Computed values

When L12 PtNi3 [Pm-3m] is calculated with DFT-PBEsol, the optical reflectance for 589 nm light is 70.87 %, the index of refraction n for 589 nm light is 2.396, the imaginary part of the refractive index at 589 nm is 4.622, the index of refraction n for 193 nm light is 1.396 and the imaginary part of the refractive index at 193 nm is 1.725.

When monoclinic In₂GaSb₃ [C2/m, monoclinic] is calculated with DFT-PBEsol, the optical reflectance for 589 nm light is 78.70 %, the index of refraction n for 589 nm light is 2.735, the imaginary part of the refractive index at 589 nm is 6.117, the index of refraction n for 193 nm light is 0.507 and the imaginary part of the refractive index at 193 nm is 2.222.

When trigonal silicon carbide (SiC) [P3m1, trigonal] (uniaxial [11̄00] strain of -2%) is calculated with HSE06+BSE, the optical reflectance for 589 nm light is 21.01 % and the index of refraction n for 589 nm light is 2.692. Experimentally, unstrained SiC (α, wurtzite, P63mc) has a refractive index of 2.65 (300 K).

When Mg3IrO6 [R-3] (+1% biaxial strain in the (0001) plane) is calculated with OFR2, the optical reflectance for 589 nm light is 32.14 %, the index of refraction n for 589 nm light is 1.425, the imaginary part of the refractive index at 589 nm is 1.587, the index of refraction n for 193 nm light is 1.875 and the imaginary part of the refractive index at 193 nm is 1.336.